r²SCAN+rVV10 gives the reaction BCl3 → BCl2* + Cl* (dissociative adsorption) on SiO<sub>2</sub>(0001) (α-quartz, bare, siloxane termination) (cell area 1.44 nm²) a B-O distance at the transition state (a bond that the reaction forms) of 1.36 Å, a Cl-Si distance at the transition state (a bond that the reaction forms) of 2.08 Å, a B-Cl distance at the transition state (a bond that the reaction breaks) of 2.71 Å and a O-Si distance at the transition state (a bond that the reaction breaks) of 2.61 Å.